Within PBEsol+U, UBi2O6 (P-3m1) is found to have a calculated smallest direct gap of 2.262 eV.